Calculated properties

* vapor-phase Cu(OH) splitting into one copper atom and OH: B2GP-PLYP-D3(BJ)//ωB97X-D3(BJ) (remark: not checked against measurements) 0 K bond dissociation energy 3.12 eV
* amorphous InGaZnO4 of low density (5.53 g/cm³), O atom (bonded to 1 In, 1 Ga and 1 Zn; 2.75 Å from the defect) at an O vacancy (charge +2; the missing O was bonded to 2 In and 1 Zn; nearest metals In at 2.2 Å, In at 2.4 Å, Zn at 2.6 Å, Zn at 3.7 Å and Zn at 3.7 Å): HSE06 on r2SCAN geometries (remark: such values missed their lab check; a learned potential made the glass) ¹⁷O quadrupolar coupling constant C_Q 5.76 MHz
* initial intermediate in aqueous-phase Ge–Si bond breaking by HF in the GeH(OH)2–SiH3 cluster model of SiGe, 3 further explicit waters, etchant at 1 mol/L, associative path; at this point: adduct: B3LYP-D4/C-PCM d(Ge–Si) for the bond to the leaving group 2.386 Å, internuclear separation R(Ge–F) of the new bond 2.099 Å, entering group–reaction centre–leaving group bond angle 87 °
* gaseous RuBr2⁻, quartet, anion of: ruthenium dibromide: ωB97X-D3(BJ) ZPE correction 0.035 eV
* amorphous 3:2:1 indium-gallium-zinc oxide, O atom (bonded to 1 In and 2 Ga; 2.53 Å from the defect) at an O vacancy holding one H (charge -1; as H on metal; the missing O was bonded to 2 In and 2 Ga; nearest metals In at 2.0 Å, In at 2.3 Å, Ga at 2.3 Å, Ga at 2.3 Å and In at 2.9 Å): LAK on r2SCAN geometries (remark: such values missed their lab check; a learned potential made the glass; it may ionize in a larger cell; metals trap two of the electrons, and in HSE06 such forms are almost never as stable as charge +1) ¹⁷O quadrupolar coupling constant C_Q 3.47 MHz
* amorphous In-Ga-Zn oxide (In:Ga:Zn = 3:1:2), O atom (bonded to 2 In and 1 Ga; 2.85 Å from the defect) at interstitial H (charge +1; as a hydroxyl; nearest metals Zn at 2.2 Å, Ga at 2.5 Å, Ga at 2.8 Å, Zn at 2.8 Å and In at 3.0 Å): r²SCAN (remark: such values missed their lab check; a learned potential made the glass) ¹⁷O quadrupolar coupling constant C_Q 4.30 MHz, quadrupolar asymmetry 0.22
* substitutional titanium (Ti_In) with additional hydrogen near the a-HfO2/a-In2O3 heterointerface, 3.0 Å into the a-In2O3 from interface 1: HSE06 (remark: one site in one model; not checked against measurements) hydrogen binding energy (positive when bound, relative to the free atom) for a charge-conserving reaction at q = +2 4.79 eV, energy required to remove the H atom to a free atom, with the Fermi level at the VBM of amorphous In2O3 5.45 eV, energy released on binding a free H atom, with the Fermi level at mid-gap of amorphous In2O3 4.43 eV, H binding energy with EF at the conduction band edge of a-In2O3 (free-atom reference, positive = bound) 3.67 eV
* oxidation of the Si-Si bond in the SiGe cluster model Si(GeH3)2(OH)-SiH3 by aqueous H2O2, 3 more waters included explicitly, 1 mol dm⁻³ etchant, oxidation proceeds stepwise: ωB97M-V/SMD//B3LYP-D4 (remark: this method missed its lab check; in ωB97M-V/SMD it lies below a neighboring minimum, so is no barrier from that side) Gibbs free energy difference ΔG at 25 °C of transition state 1 (Si-O formation accompanied by H transfer) with respect to the sum of the isolated reactants 73.2 kJ mol⁻¹
* Ni(CO)4 on bare NiSi(010), Miller indices referred to the Pnma cell with b as the short axis, coverage 0.89 × 10¹⁴ cm⁻², molecular state: r2SCAN+rVV10 (remark: partly dissociated, with a bond stretched by over 18%; the thin slab distorts; the surface is metastable, as it has a lower form; at best metastable, as a reacted form is lower in r2SCAN+rVV10) shortest adsorbate Ni–surface Ni bond length 2.44 Å, shortest bond length between an Ni atom of the adsorbate and an Si atom of the surface 2.43 Å, shortest bond length between an C atom of the adsorbate and an Si atom of the surface 1.98 Å, shortest bond length between an C atom of the adsorbate and an Ni atom of the surface 1.82 Å, largest change in Ni-C bond length on adsorption 0.334 Å, largest change in C-O bond length on adsorption 0.031 Å
* H-Ge(100) surface (2×1, 1 H on each dimer atom), etch step (*Ge)2(*GeH)GeH + HCl(g) → (*Ge)2GeHCl + *GeH2 (HCl breaking the Ge-Ge dimer bond), cell area 1.28 nm²: r2SCAN+rVV10 Ge-Cl distance at the transition state (a bond that the reaction forms) 3.22 Å, Ge-H distance at the transition state (a bond that the reaction forms) 1.78 Å, scissile Cl–H bond length in the transition structure 1.96 Å, scissile Ge–Ge bond length in the transition-state geometry 3.09 Å, TS imaginary frequency (lower bound) 628 cm^-1
* gas-phase reaction TaHF4 → TaF3 + HF: r2SCAN-D4//PBE0-D3(BJ) (remark: not checked against measurements) reaction enthalpy ΔHr at T = 298 K 311.8 kJ mol⁻¹
* Ti-doped t-HfO2 (P42/nmc, 6.25% Ti on cation sites), polar-phase (111) in-plane lattice, ε∥ = +3%, this phase in its lowest-energy epitaxial orientation, single quasirandom Hf30Ti2O64 supercell: HSE06 on r2SCAN+rVV10 geometries (remark: the same calculation in r2SCAN+rVV10 missed its lab check; the tetragonal cell is distorted, and is tetragonal only on average) ΔE relative to the polar Pca2_1 film 20.6 meV per formula unit
* amorphous 5:1:3 indium-gallium-zinc oxide, O vacancy (charge +1; the missing O was bonded to 2 In, 1 Ga and 1 Zn; nearest metals Ga at 1.8 Å, Zn at 2.0 Å, In at 2.5 Å, In at 3.0 Å and Ga at 3.5 Å): LAK on r2SCAN geometries (remark: not checked against measurements; a learned potential made the glass; this form is never the stable one in HSE06) root-mean-square width of the entire electron spin resonance spectrum arising from indium, gallium and hydrogen hyperfine interactions 55.6 mT, standard deviation of the full EPR spectrum due to In, Ga and H hyperfine splittings excluding the largest-contributing nucleus 5.9 mT, PR_spin (fraction of cell, ≈170 atoms) 0.044
* the reaction AlHBr* → AlH* + Br* on W(110): harmonic transition-state theory on optB88-vdW//rev-vdW-DF2 (remark: the same calculation in rev-vdW-DF2 missed its lab check on barriers) decadic logarithm of the forward rate coefficient in s⁻¹ at 200 °C 9.2, decadic logarithm of the forward rate coefficient in s⁻¹ at 300 °C 9.7, decadic logarithm of the forward rate coefficient in s⁻¹ at 400 °C 10.1, log10 of the reverse rate constant in s⁻¹ at 300 °C, per site at unit coverages 9.0
* Ru(acac)3 adsorbed on Ru(0001) precovered with 1.3 acac per nm², 1.59 nm² cell, acac: acetylacetonate: rev-vdW-DF2 (remark: this method missed its lab check on clean surfaces) adsorption energy E_ads (negative = bound) -2.32 eV, shift in adsorption energy vs. the clean surface (positive if weaker) 0.83 eV
* cluster of 6 Nb atoms on the bare TiN(100) surface, before reaction with the surface: PBEsol (remark: the same calculation in r2SCAN+rVV10 missed its lab check; a larger cell may hold a lower, longer shape) energy of the heaped or upright form less the flat-lying form 1.69 eV